Computed values

Within HSE06+D3(BJ), CuAsO2 [P-1] is found to have an effective mass of electrons of 0.91 m_0.
the Ti-Cu-Al compound TiCu₂Al₄ [R3m] was studied in EAM (force field), where its min. optical phonon freq. at Γ (imag. as negative) equals 46.16 cm⁻¹.
Cu6SbAsSe8 [Amm2] was studied in mBEEF, where its calculated bandgap equals 0.00 eV.
Within r2SCAN+SOC, La2Zn2SiGe [C2/m] (remark: doubtful: it includes the strain energy of another functional's geometry) is found to have a formation energy referenced to the P63/mmc phases of LaZnSi and LaZnGe of -0.822 meV atom⁻¹.
The (010) surface of La2ZnTiO6 [P21/c] (8.4 Å film) was studied in PBEsol, where its CBM depth below vacuum equals 2.85 eV.
Within r2SCAN+SOC, the (11-20) surface of SrMgSe2 [R-3m] (10.3 Å film) is found to have a CBM depth below vacuum of 2.34 eV.
Within r2SCAN, an indium-for-zinc substitution (site 1 of 2) in Ag-Zn-Ga compound AgZn₂Ga [R3m] (25% In-doped) is found to have an a-axis length of 2.999 Å, a unit-cell parameter c of 26.68 Å, an average bond length at the dopant site (12 nearest neighbors) of 3.050 Å and a volume change per atom of 9.377 %.
Within PBEsol, a phosphorus-for-tellurium substitution in TlSe-type indium(II) telluride (sublattice concentration 1/16) is found to have a calculated HOMO-LUMO gap of 0.000 eV.
A palladium-for-platinum substitution in Pt-In compound Pt₂In₃ [P-3m1] (sublattice concentration 1/18) was studied in r2SCAN, where its a-axis length equals 4.579 Å, its unit-cell parameter c equals 5.543 Å, its average bond length at the dopant site (11 nearest neighbors) equals 2.899 Å and its volume change per atom equals -0.004 %.
Within PBEsol, an indium-for-gallium substitution in chalcopyrite silver selenogallate (sublattice concentration 1/8) is found to have a ΔE_sub of 0.22 eV.
Within HSE12, a neutral Se vacancy (site 1 of 5) in a sheet of NbMo2SSe5 (27-atom cell) is found to have a density of states within about 0.4 eV of the Fermi energy of 0.202 states/eV per atom.
The (001) face of rock-salt zirconium(III) nitride [Fm-3m] (15.9 Å slab) was studied in PBEsol, where its surface energy γ equals 1.62 J/m².
Within LDA, a (110) film of ZrRhCuIn (about 9 Å thick, with Co for the outermost Cu) is found to have an electron work function of 3.99 eV.
the Ru-Co-Ni-Al compound Ru₂CoNi₂Al₅ [P4mm] was studied in LDA, where its density of states within about 0.4 eV of the Fermi energy equals 0.440 states/eV per atom.
Within PBEsol, the Sc-Ru-Al compound Sc₂Ru₃Al [Cmmm] is found to have a cell volume per atom of 15.0 Å³/atom.
Within r2SCAN, Al2PAs [I-42d] is found to have a Debye temperature (elastic) of 472.7 K.
Within r2SCAN+D3(BJ), the (010) face of Cd₂OS [Cm] (3.9 Å slab) is found to have a CBM depth below vacuum of 4.06 eV.
potassium hafnium titanium sulfide (K₄Hf₃TiS₈) [R-3m] was studied in MS0, where its density of states within about 0.4 eV of the Fermi energy equals 0.457 states/eV per atom.
Ta9Pd26Si [I4/mmm] was studied in HSE06, where its density of states within about 0.4 eV of the Fermi energy equals 0.279 states/eV per atom.
The (110) surface of MgTiZn2 [Fm-3m] (6.7 Å film) was studied in PBEsol, where its density of states within about 0.2 eV of the Fermi energy equals 0.711 states/eV per atom.
The (110) face of Fe-Al compound Fe₂Al [I4₁/amd] (7.6 Å slab) was studied in HSE06, where its net magnetic moment μ equals 1.86 Bohr magnetons per atom.
A neutral H interstitial in LaPO4 [P21/c] (24-atom cell, from the pure elements) was studied in r2SCAN+rVV10, where its defect formation energy equals 3.43 eV.
Within r2SCAN, a neutral vacant carbon site in Zr₄GaGeC₂ [P-6m2] (calculated in a cell of 32 atoms) is found to have an average displacement of first-nearest-neighbor atoms away from the defect site of 0.063 Å and a largest displacement of a host atom of 0.121 Å.
Within PET-MAD-S 1.6+D3(BJ) (machine-learned potential), AlGeS₃ [P-31m] is found to have a heat of formation of -0.84 eV per atom.
A neutral vacant oxygen site (4-fold site) in scandium niobium oxide (Sc₆NbO₁₂) [R-3] (38-atom simulation cell, with respect to the elemental phases) was studied in WC (remark: doubtful: it includes the strain energy of another functional's geometry), where its defect formation energy equals -0.14 eV.
Within HSE06, the (111) face of Mn-Ir compound Mn₃Ir [Pm-3m] (6.2 Å slab) (remark: doubtful: the run may have ended in a false, metastable or unconverged electronic or spin state) is found to have a net magnetic moment μ of 1.87 Bohr magnetons per atom.
Within r2SCAN+SOC, the Zr-Nb-Ta-Au compound ZrNbTaAu₂ [Cmcm] (remark: doubtful: it includes the strain energy of another functional's geometry) is found to have a heat of formation of -0.31 eV per atom.
A sheet of InBi2Te4 [R-3m] (1 layer) was studied in vdW-DF-cx (remark: doubtful: it includes the strain energy of another functional's geometry), where its heat of formation equals -0.18 eV per atom.
Within PBEsol, a neutral vacant nickel site (site 1 of 5) in Fe-Ni compound FeNi₅ [Amm2] (supercell of 36 atoms, under iron-rich conditions) is found to have a defect formation energy of 1.66 eV.
Within PBEsol, gallium manganese tungsten oxide (Ga₂MnWO₈) [Cmmm] (remark: without LO-TO splitting) is found to have a top zone-centre optical mode of 852 cm⁻¹.
Within HSE12s, the (11-20) face of rubidium chromium vanadium chloride (RbCrVCl₆) [P312] (12.4 Å slab) (remark: doubtful: the result may owe much to the strain of another method's geometry) is found to have an ionization energy of 5.99 eV.
Na₃Ba₃AsSb₂ [P-62m] was studied in HSE06, where its a-axis length equals 8.409 Å, its unit-cell parameter c equals 4.977 Å, its mass density equals 4.355 g/cm^3, its average nearest-neighbor distance equals 3.269 Å and its average bond length from Ba to its 11 closest atoms equals 3.723 Å.